First-principles data

- methylated amorphous SiO2 (a model of SiOCH), with 2.8 Si-CH3 and 1.4 OH per nm², 1-hexene adsorbed, 1.45 nm² cell: transition-state theory on ωB97M-V//r²SCAN+rVV10 (remark: not checked against measurements; one patch of a glass that a learned potential made; the slab may have a lower form) Arrhenius activation energy for molecular desorption (250 °C) 0.59 eV, log10(k_des/s⁻¹) for molecular desorption at 150 °C 10.0, log10(k_des/s⁻¹) for molecular desorption at 250 °C 11.4, log10(k_des/s⁻¹) for molecular desorption at 350 °C 12.3, log10(k_des/s⁻¹) for molecular desorption at 450 °C 12.9
- Si(100)(2×1) with 0.5 ML OH and 0.5 ML H paired on each dimer, with OH confined to one side of the row, C atom (in a molecule with no bond to the surface; bonded to 3 H and C; one of 2 alike) of intact adsorbed iPrOH, adsorbed at an areal density of 0.85/nm²: r²SCAN+rVV10 internuclear distance of the carbon-hydrogen bond 1.09 angstrom, carbon–carbon bond length 1.51 angstrom, vertical offset Δz from the highest non-H atom of the pre-adsorption surface 2.3 angstrom
- CHCCCH2CHCO* → CHCCCH2CHC* + O* on Rh(211): optB88-vdW//rev-vdW-DF2 (remark: the same calculation in rev-vdW-DF2 missed its lab check) activation energy from the adsorbed reactant 0.99 eV
- gaseous TaF(OH), name: fluoro(hydroxo)tantalum: binary-encounter-Bethe (BEB) theory on Hartree-Fock orbitals with an ωB97M-V threshold (remark: not checked against measurements; Hartree-Fock's electronic state may differ from DFT's; a ground state's spin is unsure) total cross section for ionization by electron impact at 8 eV 0.0587 Å², total cross section for ionization by electron impact at 10 eV 0.598 Å², total cross section for ionization by electron impact at 12 eV 1.22 Å², total cross section for ionization by electron impact at 15 eV 2.05 Å², total cross section for ionization by electron impact at 20 eV 3.53 Å², total cross section for ionization by electron impact at 30 eV 5.64 Å²
- unimolecular gas-phase decomposition of GaCl(NH2) to GaCl + NH2: PBE0-D3(BJ)//ωB97X-D3(BJ) (remark: not checked against measurements) BDE(0 K) 1.36 eV
- Br atom elimination from CClBrI2 upon gas-phase electron capture to leave the CClI2⁻ anion: r²SCAN-D4//ωB97X-D3(BJ) (remark: not checked against measurements) 0 K thermochemical limit for the reaction -0.26 eV
- bare monoclinic-phase HfO2 (-111) substrate, C atom (bonded to 2 H, N and C, and to Hf of the surface) of intact adsorbed Hf(NEtMe)4, adsorbed at an areal density of 0.76/nm²: r²SCAN on r²SCAN+rVV10 geometries Bader effective charge of carbon in the ground state 0.33 e, final-state Bader charge of C, including the core-hole charge -0.75 e, increase in the adsorbate's Bader electron population with the core hole (an overestimate of the charge transfer) 0.17
- the Ca adatom on Si-terminated R-3m CaSi2(0001), ideal cut, lowest-energy termination: RPBE + transition-state theory with r²SCAN vibrations (remark: the same calculation in r2SCAN missed its lab check on pure metals' adatoms; this ideal face wouldn't be stable in equilibrium) log10 of the defect diffusivity in cm²/s at 300 °C -5.7
- H-precovered InN(0001), reaction SiH4(g) + H* → SiH3* + H2(g) (exchange with a surface group; the molecule's Si atom gives one of its own H atoms to the leaving group, and takes the surface's) at a surface In atom, three out of four top-layer atoms carry H, 1.30 nm² simulation cell: HSE06-D3(BJ)//r²SCAN+rVV10 (remark: not checked against measurements) pre-reaction adsorption energy, negative when bound -0.60 eV, ΔE_rxn from the separated reactants to the separated products -0.46 eV, reaction energy to the adsorbed product state, referenced to the separated reactants, before desorption -0.66 eV, energy needed to release the adsorbed product into the gas phase 0.20 eV
- N vacancy near the interface of a SiO2 layer on top of Si3N4, at a depth of 1.1 Å in amorphous Si3N4 from interface 2, 3-fold coordinated by Si: HISS (remark: one site in one model; the defect moves or rebonds away from this site; the same calculation in HSE06 missed its lab check) effective Hubbard correlation energy U of the defect at charge 0 0.54 eV
- gaseous Si(NMe2)3(NEtMe)⁺, doublet, cation of: tris(dimethylamino)(ethylmethylamino)silane: ωB97X-D3(BJ) zero-point energy EZP 9.909 eV
- amorphous InGaZnO4 capped with amorphous SiO2 (model no. 2), added F atom (bonded to 2 Zn at 1.95 to 2.02 Å and 1 In at 2.36 Å; 1.0 Å into the amorphous InGaZnO4 from the interface) at an O vacancy with added 2 F (charge 0; 1.5 Å into the amorphous InGaZnO4 from the interface) in a stack: r²SCAN ΔSCF on HSE06 geometries (remark: atoms' shifts narrowly missed their lab check; one small model of the interface; includes a wider rearrangement of the stack) energy of the F 1s core level below the valence band maximum (VBM) of amorphous InGaZnO4, calibrated to a single measured line 683.72 eV
- low-density amorphous InGaZnO4 (5.53 g/cm³), Zn atom (bonded to 4 O; 3.76 Å from the defect) at an O vacancy (charge 0; the missing O was bonded to 3 In and 1 Zn; nearest metals In at 1.7 Å, Zn at 2.0 Å, In at 2.5 Å, In at 2.9 Å and In at 2.9 Å): r2SCAN meta-GGA (remark: such values missed their lab check; a learned potential made the glass; the sign means little, as η is near 1) ⁶⁷Zn quadrupolar coupling constant C_Q 23.8 MHz, quadrupole asymmetry parameter η 0.94
- Σ3 (112)[1-10] symmetric tilt grain boundary (coherent twin) in bcc Nb: LAK + Landauer transport (remark: the same calculation in r2SCAN missed its lab check) RA 0.358 fΩ m², mean electron reflectivity 40.0 %, Landauer G/A 1.116 ×10¹⁵ S/m²
- hydrogen interstitial defect in amorphous In-Ga-Zn oxide of metal composition In:Ga:Zn = 1:2:1, averaged over sites, EF = CBM, ½H2 reference: r2SCAN meta-GGA (remark: a learned potential made the glass; not checked against measurements; some of its traps are shallow in r2SCAN, and may ionise in a larger cell) formation energy in charge state -1 0.72 eV
- polar orthorhombic (Pca21) HfO2 with Al on 6.25% of the cation sites and compensating vacancies on 1.56% of the O sites, (001) film at +1% biaxial strain, one quasi-random Hf30Al2O63 cell, single domain, axis 1 the long one and 3 along the polarization as counted from fluorite: r2SCAN meta-GGA (remark: not checked against measurements) effective thin-film piezoelectric coefficient d33,f (substrate-clamped, along the surface normal) -3.79 pm/V
- P21/c monoclinic phase of Hf0.5Zr0.5O2 with N dopants at 9.38% of anion sites and charge-neutralizing O vacancies at 4.69% of sites, zero pressure, one Hf16Zr16O55N6 SQS: r²SCAN+rVV10 average AIM (Bader) charge of Hf 2.69 e, average AIM (Bader) charge of Zr 2.62 e, average AIM (Bader) charge of O -1.36 e, average AIM (Bader) charge of N -1.74 e
- perovskite SrTiO3 with 1 Y for Ti and 1 Ta for Ti in 4 formula units, lowest arrangement found, stress-free, space group P1, pseudocubic axes a ≤ b ≤ c, single domain at 0 K and fixed strain: r²SCAN+rVV10 with PBEsol's Born charges and ε∞ (remark: this method missed its lab check; the field probably drives it into or near another form; the cell is polar, so this may be a frozen ferroelectric's response; omits the quantum motion that keeps real SrTiO3 non-polar) relative permittivity εr in the a direction from the D–E chord between ±1 MV/cm 109, induced polarization P_ind (1 MV/cm, E ∥ a, stiffer sense) 5.44 μC cm⁻², stored energy density at 1 MV/cm along a (stiffer field polarity) 2.49 J/cm³, polarization change ΔP along a under 1 MV/cm applied in the dielectrically softer sense 13.66 μC cm⁻², stored energy density at 1 MV/cm along a (softer field polarity) 6.77 J/cm³
- vacant N site near the interface of Si3N4 on both polar faces of GaN, 5.1 Å into the amorphous Si3N4 from interface 1, the Ga face, (0001), of GaN against Si3N4, total charge +1, reaction: among the atoms of the N vacancy + H2, a step that breaks Si-N, Si-N and H-H and forms H-Si, N-Si, Si-H, Si-H and Si-N: r2SCAN meta-GGA (remark: one path at one site in one model; a more direct path may be much lower; only H's modes are counted, with one too many at the saddle; not checked against measurements) ΔE_ZPE‡ (forward, H) -0.009 eV, forward-barrier shift from zero-point motion with deuterium -0.007 eV, zero-point shift of the backward barrier, protium -0.104 eV, ΔZPE‡_rev (D) -0.074 eV, ZPE correction to the reaction energy (H) 0.095 eV, change in reaction energy due to zero-point energy, deuterated 0.067 eV
- the gas-phase dissociative electron attachment e⁻ + BCl2(NEt2) → BCl2 + NEt2⁻: B2GP-PLYP-D3(BJ)//ωB97X-D3(BJ) (remark: not checked against measurements) 0 K thermochemical limit for the reaction 4.68 eV
- amorphous Si3N4 with 4.3 NH2 and 4.3 NH per nm², reaction N-H* + WCl5 → N-WCl4* + HCl, 1.16 nm² cell, gas at 10 Pa: transition-state theory on r²SCAN+rVV10 (remark: this method missed its lab check on sticking probabilities; its edge-sharing tetrahedra may be unusually reactive; one patch of a glass that a learned potential made; other bonds change too; the slab has a lower form) log10 of the backward rate constant (s⁻¹) at 250 °C 5.1, log10 γ (γ = reaction probability per collision) at 250 °C 0.0
- pre-reaction complex for the gas-phase abstraction reaction Al(CH3)2Cl + SiCl3 → Al(CH3)2 + SiCl4, doublet spin state: ωB97M-V//ωB97X-D3(BJ) (remark: not checked against measurements) enthalpy relative to the separated reactants at 298 K -35.5 kJ mol⁻¹
- the first intermediate in the aqueous cleavage of the Si-Si bond of SiF-Si across the dimer of a nine-atom cage cut from Si(100) and capped with H (a cluster model of silicon) by HF2⁻, 3 further explicit waters, etchant at 1 mol/L, associative path; at this point: adduct: B3LYP-D4/C-PCM d(Si–Si) for the bond to the leaving group 2.384 angstrom
- ligand-exchange pathway from WOCl4 + BH3 to WH(O)Cl3 + BH2Cl in the gas phase: ωB97X-D3(BJ) ΔS_rxn at 298 K and 1 bar 32.4 J/(mol K), zero-point energy difference (products minus reactants) 4.3 kJ mol⁻¹
- interstitial-type H defect near the interface of an orthorhombic Hf0.5Zr0.5O2(100) layer on non-crystalline SiO2, 4.1 Å into the orthorhombic Hf0.5Zr0.5O2 from interface 2, bonded to 1 O at charge +1, bonded to 1 Hf + 2 Zr at charge -1: TASK (remark: one site in one model; a metastable level in HSE06; the H stays a proton, with its electrons on the stack's own atoms; the same calculation in HSE06 missed its lab check) CTL (0/-1) relative to the o-Hf0.5Zr0.5O2 VBM 1.83 eV
- hexagonal intermetallic Hf4Al3 [P6/mmm], crystal structure from r2SCAN: r2SCAN meta-GGA a-axis ρ₀λ figure of merit in the constant-mean-free-path approximation 34.6 ×10⁻¹⁶ Ω m², ρλ along the c axis at constant λ 12.6 ×10⁻¹⁶ Ω m², ρλ product (constant mean free path, from the direction-averaged conductivity) 21.9 ×10⁻¹⁶ Ω m²
- neutral Xe atom interacting with a neutral Re atom in vacuum, lowest-energy state found, with respect to the isolated atoms: scalar-relativistic r²SCAN (remark: not checked against measurements; lacks spin-orbit coupling, which matters here) interatomic potential energy U(r) at r = 2 Å 6.590 eV, interatomic potential energy U(r) at r = 2.2 Å 3.251 eV, interatomic potential energy U(r) at r = 2.4 Å 1.654 eV, interatomic potential energy U(r) at r = 2.6 Å 0.899 eV, interatomic potential energy U(r) at r = 2.8 Å 0.515 eV, interatomic potential energy U(r) at r = 3 Å 0.301 eV
- I-atom loss on electron ionization of gaseous AsI2 (products: AsI⁺ + I + 2 e⁻): PBE0-D3(BJ)//ωB97X-D3(BJ) (remark: not checked against measurements) 0 K thermochemical limit for the reaction 10.53 eV
- substitutional Cl on the O site in amorphous In-Zn-O (In:Zn = 1:3), at the oxygen position bound to zinc at 1.97, 1.99 and 2.06 Å and to indium at 2.22 Å before defect formation: HSE06 (relaxed in HSE06) (remark: a learned potential made the glass; not checked against measurements; one site in one model) energy change on filling the oxygen vacancy from ½Cl2 (charge 0 before and +1 after, Fermi level at the conduction band edge, negative if favourable) -2.68 eV, energy change on filling the oxygen vacancy from ½Cl2 (charge +2 before and +1 after, Fermi level at the conduction band edge, negative if favourable) -2.26 eV
- Mo(110) with a (2×1) overlayer of 0.5 ML O in threefold hollow sites, reaction SiMe3(NMe2) → C5H14NSi* + H* (by C-H scission, on the surface's metal atoms; SiMe3(NMe2) = (dimethylamino)trimethylsilane), 1.12 nm² surface unit cell: rev-vdW-DF2//r²SCAN+rVV10 (remark: not checked against measurements) E(adsorbed products) − E(separated reactants), with the surface annealed -0.50 eV
- amorphous In-Ga oxide (In:Ga = 1:2), Ga atom (bonded to 5 O and 1 H; to 5 O without the defect; 1.76 Å from the defect) at an O vacancy holding one H (charge +1; as H on metal; the missing O was bonded to 2 In and 2 Ga; nearest metals Ga at 1.8 Å, Ga at 2.2 Å, In at 2.3 Å, In at 2.7 Å and Ga at 3.5 Å): r2SCAN meta-GGA (remark: not checked against measurements; a learned potential made the glass; includes a lasting rearrangement of the glass; without the cell's charged background, about 0.2 eV higher per unit of positive charge; with the core hole its sign may differ) initial-state Ga 1s binding energy relative to the average for gallium in the defect-free film 0.18 eV, ΔEB(Ga 1s, initial state) with respect to the same site in the defect-free cell 0.05 eV
- reaction BN(C(CH3)(NCH(CH3)2))(CH(CH3)2)* → iPr-amd* + B* on Co(0001), iPr-amd: N,N'-diisopropylacetamidinate: rev-vdW-DF2 length of the breaking B-N bond in the transition state 2.34 angstrom, magnitude of the TS imaginary frequency with the slab atoms held fixed 48 cm^-1, net atomic Bader charges summed over the adsorbate in the transition state -0.42 e, E_ZPE(TS) − E_ZPE(IS) -0.08 eV